DFT results

An F atom (bonded to Ta, and to Mo of the surface; one of 3 alike) of intact adsorbed TaF5 on pristine molybdenum (110) substrate (adsorbed at a surface density of 0.89 × 10¹⁴ per cm²) was studied in r2SCAN+rVV10 (remark: partly dissociated, with a bond stretched by over 18%), where its bond length F-Ta equals 1.98 Å, its bond length F-Mo (to the surface) equals 2.25 Å and its height above the adsorbate-free surface's top heavy atom equals 2.3 Å.